Simulation summary

monoclinic La₄HfZr₃Ge₄ (lanthanum hafnium zirconium germanide) (C2/m, No. 12) by MACE-MPA-0 (machine-learned potential) -> enthalpy of formation -0.66 eV/atom
monoclinic Pt₃TiS₃Se₅ (Pm, No. 6) by rVV10 -> enthalpy of formation -0.56 eV/atom
MnCuGa (P63/mmc) by PBEsol -> enthalpy of formation -0.07 eV/atom
orthorhombic Ir-Cu-Al compound IrCuAl₂ (Cmme, No. 67) by vdW-DF3-opt1 -> enthalpy of formation -0.67 eV/atom
InBiTe2 (R-3m) by PET-MAD-S 1.6 (machine-learned potential) -> enthalpy of formation -0.32 eV/atom
tetragonal NbSrO₃ by HSE06 (remark: doubtful: it includes the strain energy of another functional's geometry) -> enthalpy of formation -2.88 eV/atom
cubic MgScIrSi (magnesium scandium iridium silicide) (F4̄3m, No. 216) by PBEsol -> enthalpy of formation -0.61 eV/atom
double perovskite TaAlSr₂O₆ (Fm3̄m, No. 225) by revTPSS -> enthalpy of formation -3.13 eV/atom
rhombohedral Ra₂AsI (R3̄m, No. 166) by PET-MAD-S 1.6 (machine-learned potential) -> enthalpy of formation -1.58 eV/atom
trigonal Ti₂S (titanium sulfide) (P3̄m1, No. 164) by r²SCAN+SOC -> enthalpy of formation -1.08 eV/atom
LuScGe2O7 (C2) by SevenNet-0+D3(BJ) (machine-learned potential) -> enthalpy of formation -2.71 eV/atom
orthorhombic Y-Ga-Al compound Y₂Ga₃Al₃ (Pmmm, No. 47) by HSE06 -> enthalpy of formation -0.52 eV/atom
cubic Cd₃PbS₄ (cadmium lead sulfide) (Pm3̄m, No. 221) by MACE-MPA-0 (machine-learned potential) -> enthalpy of formation -0.48 eV/atom
triclinic Sn₂Ba₄SeS₇ (P1, No. 1) by r²SCAN+D3(BJ)-ATM (remark: doubtful: it includes the strain energy of another functional's geometry) -> enthalpy of formation -1.74 eV/atom
tetragonal Mg-La-Hf compound Mg₆LaHf (P4/mmm, No. 123) by LDA -> enthalpy of formation 0.05 eV/atom
CuAgS4O10 (P-1) by rVV10 -> enthalpy of formation -0.99 eV/atom
trigonal Sc₃AsS₂ (P3̄m1, No. 164) by HSE06 (remark: doubtful: it includes the strain energy of another functional's geometry) -> enthalpy of formation -1.90 eV/atom
hexagonal Ta-Zn compound Ta₅Zn (P6̄2m, No. 189) by OFR2 -> enthalpy of formation 0.23 eV/atom
Sr3CdIn6O12Te (R3m) by r2SCAN -> enthalpy of formation -1.86 eV/atom
orthorhombic Rh₅Sb₃ (rhodium antimonide) (Cmmm, No. 65) by PET-OMat-S (machine-learned potential) -> enthalpy of formation -0.24 eV/atom
monoclinic Pt-Zn compound Pt₅Zn (C2/m, No. 12) by r²SCAN+SOC (remark: doubtful: it includes the strain energy of another functional's geometry) -> enthalpy of formation -0.22 eV/atom
monoclinic La-Pt-Mg-Cd compound La₄Pt₄MgCd (C2/m, No. 12) by r²SCAN+SOC -> enthalpy of formation -0.98 eV/atom
cubic Sc-Hf-Al compound ScHfAl₄ (F4̄3m, No. 216) by RPA@r²SCAN -> enthalpy of formation -0.47 eV/atom
TiW3 (Cmcm) by HSE06 (remark: doubtful: it includes the strain energy of another functional's geometry) -> enthalpy of formation 0.01 eV/atom
rhombohedral B₅P₃Sb₂ (R3m, No. 160) by HSE06 -> enthalpy of formation -0.01 eV/atom
orthorhombic Bi₂TeO₆ (Ccce, No. 68) by PBEsol+D3(BJ) (remark: doubtful: it includes the strain energy of another functional's geometry) -> enthalpy of formation -1.21 eV/atom
cubic Mg-Pt-Ag compound Mg₂PtAg (Fm3̄m, No. 225) by rSCAN (remark: doubtful: it includes the strain energy of another functional's geometry) -> enthalpy of formation -0.58 eV/atom
orthorhombic MoTi₂Ge₂Si₄ (C222, No. 21) by PBEsol -> enthalpy of formation -0.56 eV/atom
monoclinic Mo₂TiSe₆ (molybdenum titanium selenide) (C2/m, No. 12) by rev-vdW-DF2 -> enthalpy of formation -0.72 eV/atom
ScPd2In2 (P-3m1) by LDA -> enthalpy of formation -0.73 eV/atom
trigonal Mo₃VS₂Se₆ (P3m1, No. 156) by HSE06+D3(BJ) -> enthalpy of formation -0.85 eV/atom
cubic Ir-Pd compound IrPd₇ (Fm3̄m, No. 225) by HSE06 (remark: doubtful: it includes the strain energy of another functional's geometry) -> enthalpy of formation 0.07 eV/atom